When C$_{28}$H$_{40}$NiO$_2$P$_2$ in P$\bar{1}$, triclinic is calculated with r2SCAN+rVV10, the shortest H–C distance is 1.08 angstrom, the shortest C–O distance is 1.31 angstrom, the first-neighbor distance r(C–C) is 1.37 angstrom, the shortest C–P distance is 1.76 angstrom and the shortest Ni–O distance is 1.85 angstrom.